Simulation summary

With DFT (PBEsol), we obtain for trigonal ordered Sc0.5Al0.5N (P3m1) a bulk modulus of 162 GPa.